DFT results

Fm-3m NaF(100) on Ia-3 AgSbF6(100) by r²SCAN+rVV10 with HSE06 band edges => VBO (NaF − AgSbF6) -0.370 eV, CBO (NaF − AgSbF6) 5.13 eV
cubic vanadium(100)/tantalum nitride (10-10) [P-6m2] interface by r²SCAN+rVV10 => W_sep 4.88 J/m2, shortest interatomic distance across the interface 1.90 angstrom, work function difference (V minus TaN) -1.40 eV
film of trigonal neodymium oxysulfide (01-11) on tetragonal barium titanate (100) by r²SCAN+rVV10 with HSE06 band edges (remark: 4f levels left out) => VBO (Nd2O2S − BaTiO3) 0.883 eV, CBO (Nd2O2S − BaTiO3) 1.49 eV
ErSb on GaAs(001) by r²SCAN with HSE06 band edges (remark: this method failed a lab check: a barrier's change between two contacts on one III–V crystal; this method failed a lab check: a barrier's change between two nitrides or other such compounds on Si or Ge; 4f levels left out) => Schottky barrier Φn 0.228 eV, Schottky barrier Φp 0.997 eV
iron(110)/α-cristobalite-structured silica(101) by r²SCAN+rVV10 => interfacial spacing d 2.33 angstrom
P2/c ZnWO4(110) on P21/c Mg3P2O8(011), fit 2 by r²SCAN+rVV10 with HSE06 band edges => VBO (ZnWO4 − Mg3P2O8) -0.719 eV, CBO (ZnWO4 − Mg3P2O8) -3.62 eV
P63mc PbI2(0001) [4H polytype] on F-43m BP(110) by r²SCAN+rVV10 => W_sep 0.196 J/m2, shortest interatomic distance across the interface 3.64 angstrom, dipole potential step across the interface -0.0979 eV
SnNi9Si2 [#123] by r²SCAN (remark: the magnetic order is undecided) => largest local moment 0.12 μ_B, μ_0M_s 0.04 T, magnitude of the spin polarisation P at the Fermi energy 52 %, FM stabilisation energy against the most favourable competing order 1 meV per magnetic atom